First-principles data

1. NiSi [Pnma, #62], randomly distributed Ga_Si substitutional defects, 3.1 defects per 100 lattice sites, i.e. 6% of the Si sublattice: GGA-PBEsol density of states at the Fermi level 0.26 states/(eV atom)
2. Mo3Si [Pm-3n], free-standing 0.78 nm diameter [100] nanowire, 16 atoms per repeat, as Mo12Si4: PBEsol on rescaled r2SCAN geometries density of states at the Fermi level 1.22 states/(eV atom)